Computed values

Task: estimate the TPSS result for NbSiC2 [R3m].
Answer: density of states within about 0.2 eV of the Fermi level 0.458 states/eV per atom and mean Fermi velocity 3.328 10⁵ m/s